DFT results

Calculations on the V3B2/Ge(111) contact with r2SCAN with HSE06 band edges (remark: this method failed its lab check) yield a barrier height ΦBn of 0.66 eV and a barrier height ΦBp of -0.01 eV.

With DFT-r2SCAN, we obtain for a-Be0.7La0.3O1.15 in contact with 4H-SiC (remark: a learned potential made the glass) a dielectric layer mass density of 4.522 g/cm³ and an ion-clamped dielectric constant of the insulator of 3.423.

Calculations on AlAs0.1875P0.8125/In0.125Ga0.875P on GaP(001) with HSE06 + spin-orbit coupling yield a CBM of In0.125Ga0.875P relative to AlAs0.1875P0.8125 of 0.563 eV, a VBM of AlAs0.1875P0.8125 relative to In0.125Ga0.875P of -0.486 eV, a calculated Eg(AlAs0.1875P0.8125) of 2.029 eV and a calculated Eg(In0.125Ga0.875P) of 2.106 eV.

Calculations on a-Al0.6Ti0.4O1.7 in contact with GaSb with DFT-r2SCAN (remark: a learned potential made the glass; this method failed its lab check) yield a dielectric layer mass density of 3.096 g/cm³ and an ion-clamped dielectric constant of the insulator of 3.406.

In experiments on SiC (F-43m), the band gap is 2.39 eV (3C). Calculations on SiC (space group F-43m) with dielectric-dependent hybrid r2SCAN yield a calculated band gap of 2.61 eV.

Calculations on Cmcm Zr3AlN(021) on Fm-3m NdN(100) with r2SCAN+rVV10 (remark: this method failed a lab check: work of separation) yield an interface separation energy of 2.02 J m⁻².

Calculations on aluminum substituting for gallium at the Au(001)/GaAs(001) interface (1.56×10¹⁴ cm⁻²) with DFT-HSE06 (remark: an idealized interface; the same calculation in r2SCAN failed its lab check on Si and Ge) yield a ΦBn of 0.87 eV and a φB,p of 0.48 eV.

Calculations on the Y2C(0001)/ZnF2(100) interface with r2SCAN+rVV10 yield a shortest nearest-neighbor distance across the interface of 2.22 Å and a dipole potential step across the interface of -0.59 eV.

Calculations on the Ag3In/AlN(10-10) contact with r2SCAN with HSE06 band edges (remark: this method failed its lab check) yield a barrier height ΦBn of 2.94 eV and a barrier height ΦBp of 2.67 eV.

With r2SCAN+rVV10, we obtain for Fm-3m Ir(100) on P63mc ZnO(11-20) a shortest nearest-neighbor distance across the interface of 2.15 Å and a dipole potential step across the interface of 1.00 eV.

With DFT-r2SCAN, we obtain for an a-SiO2/largely crystalline HfO2 stack with a dipole layer of 50% Ba/50% Y oxide, 3.6×10¹⁴ cations cm⁻² (remark: a learned potential made the glass; this method failed its lab check) a threshold voltage shift of -0.535 V, a Δt (thickness added to the stack) of 1.430 Å and an energy per cation with respect to the bulk crystalline oxide of -1.122 eV.

With r2SCAN+rVV10, we obtain for the IrP3(110)/CuInS2(110) interface an interface separation energy of 1.61 J m⁻², a shortest nearest-neighbor distance across the interface of 2.26 Å and a dipole potential step across the interface of -0.66 eV.

With DFT-r2SCAN, we obtain for the BaSi6/AlGaN2(0001) contact an interface energy of 0.76 J m⁻².

With r2SCAN+rVV10, we obtain for P63/mmc Zr(0001) on I4/m Nb21S8(100) an interface separation energy of 3.61 J m⁻², a shortest nearest-neighbor distance across the interface of 2.60 Å and a contact potential across the interface of 0.43 eV.

Calculations on Al0.4375Ga0.5625As0.25P0.75/Al0.9375Ga0.0625P, pseudomorphic on In0.3125Ga0.6875P(001) with HSE06 + spin-orbit coupling yield a CBM of Al0.9375Ga0.0625P relative to Al0.4375Ga0.5625As0.25P0.75 of -0.340 eV, a VBM of Al0.4375Ga0.5625As0.25P0.75 relative to Al0.9375Ga0.0625P of 0.401 eV, a calculated Eg(Al0.4375Ga0.5625As0.25P0.75) of 1.962 eV and a calculated Eg(Al0.9375Ga0.0625P) of 2.023 eV.

Calculations on the YNi/InAlP2(110) contact with r2SCAN with HSE06 band edges (remark: this method failed its lab check) yield a barrier height ΦBn of 0.92 eV and a barrier height ΦBp of 1.31 eV.